When a neutral missing zinc atom (V_Zn) in tetragonal Mg3Zn2O5 in No. 139 (50 atoms/cell) is calculated with DFT-PBEsol (remark: doubtful: the moment doesn't fit the electron count, so bands are partly filled on this k-mesh), the calculated largest spacing between adjacent energy levels near the Fermi level is 2.600 eV and the calculated energy gap between occupied and unoccupied states is 0.000 eV.
When LiMnNbO4 in P4322 is calculated with DFT-HSE06, the calculated largest spacing between adjacent energy levels near the Fermi level is 3.656 eV, the calculated energy gap between occupied and unoccupied states is 3.656 eV and the maximum site-projected spin moment is 4.547 Bohr magnetons.
We ran DFT-PBEsol on a (10-10) film of ScCuSi (about 11 Å thick (on the ordered crystal's own axes), with Mg for the outermost Sc) and found that its density of states within about 0.2 eV of the Fermi energy is 0.458 states/eV per atom.
When the (010) surface of AlGaAs2 in Cm (6.0 Å film) is calculated with optB88-vdW, the conduction band minimum below the vacuum level is 4.47 eV.
When substitutional indium on the zinc site (In_Zn) in rhombohedral Li2Pd4ZnSn in No. 166 (1/4 substitution) is calculated with DFT-r2SCAN, the cell parameter a is 4.373 Å, the lattice parameter c is 21.45 Å, the doped-site bond distance d_avg, averaged over the 8 nearest neighbours is 2.725 Å and the change in cell volume per atom is 1.839 %.
When the (11-20) surface plane of L1₁-ordered PtCu (t_film = 9.6 Å) is calculated with DFT (LDA) (remark: doubtful: the k-mesh, or the interpolation on it, may be too coarse), the density of states within about 0.2 eV of the Fermi energy is 0.564 states/eV per atom.
When monoclinic InAlO3 in No. 12 is calculated with DFT-PBE, the average electron effective mass is 0.29 m0.
We ran PBE+D4 on a two-dimensional (2D) nanosheet of monoclinic AlBr3 in No. 12 (2-layer-thick film) and found that its calculated VBM–CBM gap is 3.81 eV.
When the (100) surface of CoFe in C2/m (12.7 Å film) is calculated with DFT-PBE, the surface formation energy is 2.54 J m⁻².
When monoclinic Cu5Al in No. 10 is calculated with DFT-PBE, the Cu–neighbour distance averaged over the 12 closest atoms is 2.594 Å.
When a neutral Sn vacancy in SnSi7 in P-43m (32-atom cell, Sn-rich) is calculated with MACE-MPA-0 (machine-learned potential), the E_f is 1.89 eV.
We ran DFT-PBE on monoclinic HfZr7C8 in No. 12 and found that its density of states within about 0.4 eV of the Fermi energy is 0.160 states/eV per atom.
We ran DFT-PBE on substitutional selenium on the phosphorus site (Se_P) (next to 4 Si) in trigonal CuSi2P3 in No. 156 (1/12 substitution) and found that its ΔE_sub is 1.12 eV.
When a two-dimensional (2D) nanosheet of orthorhombic ZrTiP2Cl2 in No. 25 (1L) is calculated with PBE+D3(BJ) (remark: doubtful), the workfunction is 5.54 eV.
We ran DFT-PBE on rhombohedral Ga2Al3P4As in No. 160 and found that its harmonic average of the effective mass of holes over crystal directions is 0.241 m0, its VRH shear modulus G is 46.85 GPa, its polycrystalline Young's modulus (Hill) is 116.9 GPa, its elastic stiffness c11 is 148.5 GPa and its elastic stiffness c12 is 46.49 GPa.
We ran PET-OMat-S+D3(BJ) (machine-learned potential) on monoclinic In2Sb2S3Te3 in No. 8 and found that its VRH shear modulus G is 16.62 GPa and its polycrystalline Young's modulus (Hill) is 42.53 GPa.